{"formula": "LiNbO3-type zinc metagermanate", "sg": "R3c", "xc": "HSE06@PBE", "calculated band gap [eV]": 3.08}
{"formula": "L12 VPt₃", "case": "(111) facet, 6.8 Å film", "xc": "LDA", "calculated band gap [eV]": 0.00}
{"formula": "Zr₂SSe₂Te", "case": "2D sheet", "xc": "r2SCAN+rVV10", "calculated band gap [eV]": 0.38}
{"formula": "monoclinic LaYNb₂O₈", "sg": "C2", "xc": "HSE", "calculated band gap [eV]": 5.13}